{"formula": "Nb3Ru", "sg": "Cmcm", "xc": "DFT (r2SCAN)", "a-axis lattice constant [Å]": 6.453, "lattice parameter b [Å]": 9.084, "cell length c [Å]": 4.558, "calculated density [g cm⁻³]": 9.441, "average nearest-neighbour interatomic distance [Å]": 2.779, "closest atom–atom distance [Å]": 2.778}
{"formula": "Mn2ZnC", "sg": "P63/mmc", "xc": "hybrid DFT (HSE06)", "net magnetic moment μ [Bohr magnetons per atom]": 1.40}
{"formula": "InAlB2P4", "sg": "Pmm2", "case": "neutral Al_P defect (site 2 of 3), 32-atom cell, from the pure elements", "xc": "hybrid DFT (HSE06)", "remark": "doubtful: it includes the strain energy of another functional's geometry", "formation enthalpy [eV]": 1.30}
{"formula": "CuPN2", "sg": "I-42d", "case": "Ga substituting for P, 1 in 8", "xc": "DFT (PBEsol)", "calculated largest Eg near the Fermi energy [eV]": 1.941, "calculated energy gap between occupied and unoccupied states [eV]": 0.000}
{"formula": "Sr3Ag2Zn2P4", "sg": "P-3m1", "case": "Te substituting for P (3-fold site), 1 in 12", "xc": "DFT (r2SCAN)", "density of states within about 0.4 eV of the Fermi energy [states/eV per atom]": 0.213}
{"formula": "FrKI2", "sg": "R-3m", "case": "(11-20) facet, 13.0 Å film", "xc": "DFT (PBEsol)", "conduction band minimum below the vacuum level [eV]": 1.90}
{"formula": "Ge5Si2C", "sg": "Cmm2", "xc": "HSE12s", "remark": "doubtful", "density of states within about 0.4 eV of the Fermi energy [states/eV per atom]": 0.037}
{"formula": "Ti2W", "sg": "I4/mmm", "case": "(110) surface, 6.8 Å film", "xc": "EAM (force field)", "surface energy [J m-2]": 1.70}